Computed values

At the vdW-DF2 level, monoclinic Ti4 W1 (C2/m, monoclinic) shows a near-Fermi-level density of states (DOS, window half-width ≈ 0.2 eV) of 1.558 states/eV per atom.
At the DFT-LDA level, orthorhombic B3 In2 P2 Sb3 (Imm2, orthorhombic) (cell parameters taken from In2B3As2Sb3) shows a near-Fermi-level density of states (DOS, window half-width ≈ 0.2 eV) of 0.209 states/eV per atom.
At the DFT-LDA level, tetragonal Cu5 Sb1 Ti1 (P4/mmm, tetragonal) shows a near-Fermi-level density of states (DOS, window half-width ≈ 0.2 eV) of 0.706 states/eV per atom.
At the revTPSS level, tetragonal Mo1 Ni4 (I4/m, tetragonal) shows a near-Fermi-level density of states (DOS, window half-width ≈ 0.2 eV) of 1.033 states/eV per atom.
According to BEEF-vdW, cubic Cr2 Mn1 Ti1 (F-43m, cubic) has a near-Fermi-level density of states (DOS, window half-width ≈ 0.2 eV) of 0.739 states/eV per atom, a ⟨v_F⟩ of 3.799 10⁵ m/s, a Hill shear modulus of 85.90 GPa, an E_VRH of 227.5 GPa, an elastic modulus C11 of 396.7 GPa and an elastic modulus C12 of 124.7 GPa.
According to SOGGA11, orthorhombic Cu2 In1 (Cmcm, orthorhombic) has a near-Fermi-level density of states (DOS, window half-width ≈ 0.2 eV) of 0.304 states/eV per atom.
At the GGA-PBEsol level, YbCo2 (Fd-3m) (+3% biaxial strain in the (001) plane) (remark: doubtful) shows a near-Fermi-level density of states (DOS, window half-width ≈ 0.2 eV) of 1.871 states/eV per atom, a spin polarization near the Fermi level of -79.04 %, a max. atomic spin moment m_s of 1.389 μB, a strain energy E_s of 10.39 meV atom⁻¹ and a mean biaxial stress (tension positive) of 3.948 GPa.
According to rMS-RPBEl, tetragonal In1 Ir2 Ti1 (P4/mmm, tetragonal) (cell parameters taken from ScIr2In) has a near-Fermi-level density of states (DOS, window half-width ≈ 0.2 eV) of 0.508 states/eV per atom and a ⟨v_F⟩ of 3.948 10⁵ m/s.